{"formula": "CrI3 (chromium triiodide)", "case": "freestanding sheet", "xc": "LDA", "electron affinity χ [eV]": 4.62}
{"formula": "Cd2SSe", "sg": "P4/mmm", "case": "+1% biaxial strain in the (001) plane", "xc": "PET-MAD-S 1.6 (machine-learned potential)", "total energy per atom referenced to zero strain [meV per atom]": 1.701, "avg. in-plane stress (+ = tension) [GPa]": 1.234}